First-principles data

Crystal; System; Method; Remark; Result
reaction Rh(EtCp)(chd)* → Rh(cyclo[C(CHCH3)CHCHCHCH])(chd)* + H* on Rh(211); chd: 1,3-cyclohexadiene; r²SCAN+rVV10//rev-vdW-DF2; "the same calculation in rev-vdW-DF2 missed its lab check; an adsorbate's ring lies on the surface, and has nearly left its metal; the slab's lower magnetic state isn't used"; forward activation barrier from the adsorbed reactant 0.72 eV
loss of one H atom from adsorbed HCOOH to the Mo(110) surface, leaving COOH* and H*, at a CO precoverage of 7.1 per nm²; 1.12 nm² cell; RPBE//rev-vdW-DF2; the barrier may be too high, as the path starts above the reactants' lowest state; "forward activation barrier from the adsorbed reactant 0.04 eV; reverse barrier referenced to the products adsorbed separately 0.75 eV; coverage-induced shift of the transition-state energy from its clean-surface value, both relative to the gas phase 0.22 eV"
reaction Ru(EtCp)(dmpd)* → Ru(EtCp)* + dmpd* on Ru(10-15) precovered with 5.9 CO per nm²; 1.69 nm² cell, dmpd: 2,4-dimethylpentadienyl; rev-vdW-DF2; "this method missed its lab check on clean surfaces' barriers; the barrier may be too high, as the path starts above the reactants' lowest state; only an estimate, as no saddle converged"; forward activation barrier from the adsorbed reactant 0.57 eV
surface reaction Ir(acac)(CO)2* → Ir(CH3C(O)CC(CH3)O)(CO)2* + H* on the Ir(111) surface carrying 3.7 preadsorbed NH per square nanometre; 1.61 nm² cell, acac: acetylacetonate; RPBE//rev-vdW-DF2; "the layer has a lower arrangement that the search missed; the barrier may be far too high, as the path may not begin at the reactant's lowest pose; the search may have missed a lower arrangement of the layer"; "forward activation barrier from the adsorbed reactant 1.56 eV; Ea,app (from the gas-phase reactant) 1.15 eV; coverage-induced shift of the transition-state energy from its clean-surface value, both relative to the gas phase 0.58 eV"
reaction cyclo[C(CHCH3)CHCHCHCH]* → cyclo[C(CHCH2)CHCHCHCH]* + H* on Al-terminated NiAl(100); -; r²SCAN+rVV10//rev-vdW-DF2; "the same calculation in rev-vdW-DF2 missed its lab check; the barrier may be too low, as DFT didn't follow the whole path"; "forward activation barrier from the adsorbed reactant 1.04 eV; Ea,app (from the gas-phase reactant) -2.63 eV"